crystal & system & functional & remark & Hf 4f7/2 BE (vs. E_vac of the adsorbate-free surface, one-point calibration to experiment) [eV] \\
\hline
clean monoclinic HfO2(-111) surface & surface Hf atom (bonded to 6 O, and to 2 C of the adsorbate; 1.1 Å below the adsorbate-free surface's top heavy atom) beside intact adsorbed C2H4, coverage 0.76 per nm² & HSE06 ΔSCF on r2SCAN+rVV10 geometries & its lab check passed, but had no case like this; its calibration, in a metal, may not carry over; less sure for a transition metal in a compound & 21.87 \\